First-principles data

Formula	Symmetry	System	Functional	Result
Ni4BeSi	P4mm	(112) surface	r²SCAN	surface energy 2.21 J/m2
Pb₄CaSe₅	I4/m, No. 87	temperature: 300	r2SCAN+rVV10	lattice thermal conductivity along c at 300 K by the Boltzmann equation in r2SCAN 1.60 W/(m K)